DFT results

Q: What does harmonic transition-state theory on r2SCAN+rVV10//rev-vdW-DF2 give for ligand loss from Ru(acac)(CH$_3$C(O)CHC(CH$_2$)O)* to give Ru(acac)* and CH$_3$C(O)CHC(CH$_2$)O* on Ru(10-11) (acac: acetylacetonate) (remark: the same calculation in rev-vdW-DF2 missed its lab check on barriers; close to its periodic image, so may depend on the cell's size)?
A: The log10 k$_b$ (s⁻¹ per site, unit coverages) at 300 °C is -2.5.

Task: estimate the r2SCAN+rVV10 result for NEt3 adsorbed on Mo(110), with half a layer of O in threefold hollows (2×1) (coverage 0.89 per nm², intact).
Answer: deformation energy of the surface 0.12 eV, adsorbate contribution to the deformation energy 0.17 eV, ΔE$_{int}$ of the deformed adsorbate and slab -1.26 eV and change in nonlocal dispersion energy on adsorption -0.64 eV

Task: estimate the HSE06 on r2SCAN geometries result for an O atom (bonded to 3 Ga at 1.86 to 1.88 Å) in a-InGaZnO$_4$ model prepared by cooling at 3 K/ps (non-defective cell, melt-quench realization 3) (remark: such values missed their lab check; a learned potential made the glass).
Answer: ¹⁷O C_Q 6.57 MHz

Q: What does r2SCAN+rVV10 give for TiCl$_4$ adsorbed on single-layer MoS$_2$ without a substrate (non-dissociative adsorption, θ = 0.72 nm⁻²) (remark: not checked against measurements)?
A: The adsorption energy E$_{ads}$ (negative = exothermic) is -0.41 eV.